Computed values

r2SCAN+rVV10 run on titanium-doped HfO₂, orthorhombic, space group Pbcn (No. 60), 6.25% cation-site doping, clamped to the polar phase's (001) plane at -3% biaxial strain, in its own lowest orientation, one quasi-random Hf30Ti2O64 cell finished: mean Bader charge of Ti = 2.38 e, mean Bader charge of Hf = 2.73 e, mean Bader charge of O = -1.35 e
r2SCAN+rVV10 run on m-phase Hf₀.₅Zr₀.₅O₂ (P21/c) with a titanium content of 6.25% of all cations, clamped to the polar phase's (001) plane at -1% biaxial strain, in its own lowest orientation, one quasi-random Hf15Zr15Ti2O64 cell finished: mean Bader charge of Ti = 2.35 e, mean Bader charge of Hf = 2.72 e, mean Bader charge of Zr = 2.68 e, mean Bader charge of O = -1.34 e